DFT results

At the RPBE level, W diffusion along the Σ17 (530)[001] symmetric tilt grain boundary in bcc Mo (remark: the same calculation in r2SCAN missed its lab check; may depend on the cell's width) shows a migration barrier of the W interstitial or interstitialcy (along [3-50]) of 1.60 eV.